{"compound": "Y-Ga-Sn compound Y4GaSn", "space_group": "C2/c", "method": "DFT-r2SCAN", "density [g/cm³]": 5.27}
{"compound": "Ba3PN", "space_group": "P6_3/mmc", "method": "r²SCAN+rVV10", "remark": "elastically unstable", "density [g/cm³]": 5.25}
{"compound": "HfTiRhIr", "space_group": "F-43m", "method": "DFT-r2SCAN", "remark": "elastically unstable", "density [g/cm³]": 13.4}
{"compound": "strontium platinum gallium germanide (SrPtGaGe2)", "space_group": "I-4m2", "method": "DFT-r2SCAN", "density [g/cm³]": 8.19}
{"compound": "Zr-Co-Cu compound Zr2Co3Cu", "space_group": "P6_3/mmc", "method": "DFT-r2SCAN", "density [g/cm³]": 8.19}
{"compound": "SiO2", "space_group": "Cm", "experimental value": "SiO2 (amorphous, fused quartz): density 2200 kg/m³ (298 K)", "method": "DFT-r2SCAN", "density [g/cm³]": 1.77}
{"compound": "silver scandium sulfide (AgScS2)", "space_group": "R3m", "method": "DFT-r2SCAN", "remark": "elastically unstable", "density [g/cm³]": 4.61}
{"compound": "Ba3SrCa4", "space_group": "Pmn21", "method": "DFT-r2SCAN", "density [g/cm³]": 2.60}
{"compound": "Y-Ag compound YAg", "space_group": "Cmcm", "method": "DFT-r2SCAN", "remark": "elastically unstable", "density [g/cm³]": 6.63}
{"compound": "NbV3O10", "space_group": "P-4m2", "method": "r²SCAN+rVV10", "density [g/cm³]": 3.75}
{"compound": "MnSe3O9", "space_group": "Cc", "method": "r²SCAN+U", "density [g/cm³]": 3.53}
{"compound": "MgNb2O6", "space_group": "P42/mnm", "experimental value": "MgNb2O6 (columbite, Pbcn): density 5.04 g/cm³", "method": "DFT-r2SCAN", "density [g/cm³]": 4.95}
{"compound": "Ba5Co5O13Cl", "space_group": "C2/m", "method": "r²SCAN+U", "density [g/cm³]": 5.95}
{"compound": "SrIrPdSn2", "space_group": "P4/nmm", "method": "DFT-r2SCAN", "density [g/cm³]": 9.06}
{"compound": "strontium indium rhodium oxide (Sr2InRh3O8)", "space_group": "R3m", "method": "DFT-r2SCAN", "density [g/cm³]": 6.07}
{"compound": "TeSe2O6", "space_group": "P2_1/c", "method": "DFT-r2SCAN", "density [g/cm³]": 4.28}